RbSn₂MoF₈ (#2) by r²SCAN+U shifted to the HSE06 gap => refractive index at 589 nm in a direction 28° from the a axis 1.70, refractive index at 589 nm in a direction 32° from the b axis 1.74, refractive index at 589 nm in a direction 58° from the b axis 1.79
La₂MoSiO₈ (#14) by r²SCAN shifted to the HSE06 gap => refractive index at 589 nm for light polarized along b 2.03, refractive index along the a axis at 589 nm 2.06, refractive index at 589 nm for light polarized along c 2.07
BaCaSe₂ (#194) by r²SCAN+rVV10 shifted to the HSE06 gap => refractive index at 589 nm (E ⊥ c) 2.34, refractive index at 589 nm for light polarized along c 2.43
C₁₉H₁₆ClNO₂ (#2) by r²SCAN+rVV10 shifted to the HSE06 gap => refractive index (589 nm, nearly ⊥ bc plane) 1.64, refractive index at 589 nm in a direction 9° from the b axis 1.95, principal index of refraction at λ = 589 nm with vibration direction 27° from c 2.05